DFT results

Compound & Space group & Case & Method & Remark & Result \\
\hline
Pt in place of one Ti atom 0.2 Å below the Si/Ti-terminated Ti5Si3(0001) surface & - & - & BEEF-vdW on rescaled rev-vdW-DF2 geometries & the same calculation in rev-vdW-DF2 missed its lab check on pure metals & substitution energy (Pt taken from solid Pt, Ti returned to solid Ti) -0.94 eV; segregation energy (from the like site 5.1 Å deep, negative if this site is favored) -1.30 eV \\
reaction NiCp(NO)* → Ni(cyclo[CCHCHCHCH])(NO)* + H* on Ni/Si-terminated NiSi(111) precovered with 2.6 Si per nm² & - & 1.16 nm² cell & harmonic transition-state theory on optB88-vdW//rev-vdW-DF2 & the same calculation in rev-vdW-DF2 missed its lab check on clean surfaces' barriers; may be too fast, as any rise to the separated fragments isn't counted & log10 of the reaction probability per collision from the gas (300 °C) 0.0 \\
Si(100)-(2×1), with one OH and one H on each dimer, and every OH on the same side of the row & - & P atom (in Cl2P; bonded to 2 Cl, and to Si of the surface) of reacted PCl3 (split into Cl2P (on Si) and Cl (on Si)), coverage 0.85 per nm² & PBEsol ΔSCF on r2SCAN+rVV10 geometries & not checked against measurements; the surface is metastable, as it has a lower form; other products may be lower; less sure, as electrons probably drifted into a level that the hole pulls down & core-level P 2p3/2 binding-energy shift (relative to P bonded to 3 Cl in gaseous PCl3) -3.77 eV \\
bare Ru(0001) & - & Cl atom (bonded to Si) of intact adsorbed SiMeCl3, coverage 0.99 per nm² & r2SCAN on r2SCAN+rVV10 geometries & at best metastable, as a reacted form is lower & Bader charge of Cl (ground state) -0.74 e \\
the transition state of the gas-phase oxidative addition Ru(cymene) + HF → RuH(cymene)F & - & triplet path; cymene: p-cymene & ωB97X-D3(BJ) & - & magnitude of the imaginary frequency 1050 cm-1; total Hirshfeld charge on the first reactant's atoms 0.25 e; net spin population on the first reactant's atoms 1.84 \\
amorphous In-Ga-Zn oxide (In:Ga:Zn = 5:1:6) & - & In atom (with a share of the trapped electrons; neighbours O at 2.14, 2.20, 2.24 and 2.36 Å; H at 2.03 Å; nearest metal In at 2.89 Å; 1.85 Å from the defect) at an O vacancy with one H 2.6 Å away (charge -1; as H on metal; the missing O was bonded to 2 In and 2 Zn; the metals nearest to the vacant site are In at 1.6 Å, In at 1.9 Å, Zn at 2.6 Å, Zn at 2.7 Å and Zn at 2.9 Å) & LAK on r2SCAN geometries & such values missed their lab check, which had only other elements; a learned potential made the glass; it may ionize in a larger cell; metals trap two of the electrons, and in HSE06 such forms are almost never as stable as charge +1 & quadrupole coupling C_Q of ¹¹⁵In 168 MHz; field-gradient asymmetry η 0.84 \\
amorphous multicomponent oxide with In, Ga and Zn cations in a mole ratio of 4:1:1 & - & In atom (bonded to 6 O; 3.26 Å from the defect) at interstitial H (charge -1; as a hydroxyl; nearest metals Ga at 2.4 Å, In at 2.7 Å, In at 2.7 Å, In at 2.9 Å and In at 3.1 Å) & r2SCAN meta-GGA & such values missed their lab check, which had only other elements; a learned potential made the glass; metals trap two of the electrons, and in HSE06 such forms are almost never as stable as charge +1; includes a lasting rearrangement of the glass & quadrupole coupling C_Q of ¹¹⁵In 121 MHz; field-gradient asymmetry η 0.21 \\
zinc-blende ZnS & F-43m & vacancy of S, net spin 1 μB at charge +1 and 0 μB at charge 0 & r2SCAN meta-GGA & one charge is never the lowest (negative U); one vibration describes it poorly; such barriers missed their lab check, and real ones can be far lower & classical capture barrier from the configuration-coordinate curves (electron capture at charge +1) 0.16 eV; classical capture barrier from the configuration-coordinate curves (hole capture at charge 0) 0.06 eV \\
pristine monoclinic ZrO$_2$(001) & - & etch step *Zr + *OH + HBr(g) → *Zr-Br + H2O(g) (HBr turning OH into H2O; once the site has reacted with 1 HBr), 1.07 nm² cell & HSE06-D3(BJ)//r2SCAN+rVV10 & not checked against measurements; other bonds change too; the surface is metastable, as it has a lower form & reaction energy (from the separated reactants to the separated products) -0.28 eV; reaction energy (from the separated reactants to the adsorbed products, before desorption) -1.62 eV; desorption energy of the gaseous product 1.34 eV \\
gas-phase channel e⁻ + WOCl$_4$·C4H8O → WCl$_4$·C4H8O + O⁺ + 2 e⁻ & - & thf: tetrahydrofuran & ωB97M-V//ωB97X-D3(BJ) & not checked against measurements & thermochemical threshold energy at 0 K 19.43 eV \\
amorphous InZnO_x (In/Zn = 2/1) & - & In atom (neighbours O at 2.09, 2.12, 2.15, 2.21 and 2.28 Å; nearest metal Zn at 3.25 Å; 2.61 Å from the defect) at interstitial H (charge +1; as a hydroxyl; nearest metals In at 2.6 Å, In at 2.6 Å, In at 2.6 Å, In at 2.7 Å and Zn at 2.8 Å) & LAK on r2SCAN geometries & such values missed their lab check, which had only other elements; a learned potential made the glass; includes a lasting rearrangement of the glass & quadrupole coupling C_Q of ¹¹⁵In 141 MHz; field-gradient asymmetry η 0.49 \\
Ta(110) with 0.8 Cl/nm² on the terrace & - & etch step *TaCl2 + *Cl → TaCl3(g) (the Ta is an adatom, and takes Cl from the terrace), 1.23 nm² cell & transition-state theory on RPBE//r2SCAN+rVV10 & not checked against measurements; a higher saddle may lie on the way; the products lie above the transition state; the saddle may be that of another motion & log10 of the rate constant of crossing the barrier in s⁻¹ (25 °C) 1.0; log10 of the rate constant of crossing the barrier in s⁻¹ (250 °C) 6.0; log10 of the rate constant of crossing the barrier in s⁻¹ (600 °C) 8.7 \\
single Ar atom inserted into amorphous Ta$_2$N & - & mean over cells, without zero-point energy & RPBE on rescaled r2SCAN geometries & not checked against measurements; the glass itself settled at a site, which makes this unsure; a most stable site has a host atom moved to another place, and a lower one may have been missed; a site's energy may be too low, if the glass itself settled; a learned potential made the glass & solution energy at the most stable site (per atom, from Ar gas) 3.75 eV \\
Ga vacancy near the Al$_2$O$_3$/Ga-terminated GaAs(001) interface & - & 0.8 Å into the GaAs from interface 1, the upper cation-terminated (001) face of GaAs against Al2O3, at a site bonded to 2 As + 2 O & HSE06 hybrid DFT & one site in one model; this method missed its lab check & transition level above valence band of GaAs (-1/-2) 1.23 eV; transition level below conduction band of GaAs (-1/-2) 0.02 eV; transition level above valence band of amorphous Al2O3 (-1/-2) 3.99 eV; transition level below conduction band of amorphous Al2O3 (-1/-2) 1.45 eV \\
Si dangling bond (backed by two O and one Si) with B in place of the Si near the interface of SiO2 on Si(001) (model 2) & - & 0.9 Å into the amorphous SiO2 from interface 1 & HISS & one site in one model; shallow levels aren't counted & stable charge across the gap of Si 0.00 e \\
bare Co(0001) surface & - & band of the bend of CH bonded to two C (mixed with the bend of CH bonded to two C and two Co; the highest in wavenumber of 3 such; one mode per cell) at the reacting site after the step aniline → NHPh* + H* (aniline dissociates at a bond to H), 0.8 nm² cell & r2SCAN+rVV10 & the product may have lower forms & share of the named motion in the band 25 % \\